| Compound | Symmetry | Functional | Result |
|---|---|---|---|
| PRhSe | Pmn2_1 | r2SCAN | Rh 4d orbital occupancy per atom 8.1; VBM-referenced center of mass of the occupied Rh 4d partial DOS -3.46 eV; P 3p orbital occupancy per atom 3.3; VBM-referenced center of mass of the occupied P 3p partial DOS -4.31 eV; Se 4p orbital occupancy per atom 4.3; VBM-referenced center of mass of the occupied Se 4p partial DOS -4.44 eV |
| Au7MgSr2 | P-4m2 | r2SCAN | Au 5d orbital occupancy per atom 9.8; occupied Au 5d band center relative to the Fermi level -4.49 eV |